According to PET-MAD-S 1.6 (machine-learned potential), SrInGaS4 (I222) has a SrIn₂S₄–SrGa₂S₄ mixing energy (I422 endmembers as reference) of 2.277 meV atom⁻¹.